{"compound": "HBr-modified Si(100) (0.8 HBr nm⁻² added to the bare p(2×2) buckled-dimer surface)", "system": "recoil ejection of SiBr from the surface, single 17.86 eV recoil event, entire SiBr fragment knocked perpendicularly away from the surface, initially held by 3 Si–Si bonds with its Si atom 2.09 Å lower than the highest atom, lateral cell area 1.18 nm², 0 K", "method": "r²SCAN molecular dynamics", "m(SiBr) within the atomic spheres at t = 9.28 fs [Bohr magnetons]": 0.00, "m(SiBr) within the atomic spheres at t = 18.97 fs [Bohr magnetons]": 0.00, "m(SiBr) within the atomic spheres at t = 28.92 fs [Bohr magnetons]": 0.00, "m(SiBr) within the atomic spheres at t = 39.22 fs [Bohr magnetons]": 0.00, "m(SiBr) within the atomic spheres at t = 51.72 fs [Bohr magnetons]": 0.00, "m(SiBr) within the atomic spheres at t = 62.96 fs [Bohr magnetons]": 0.00}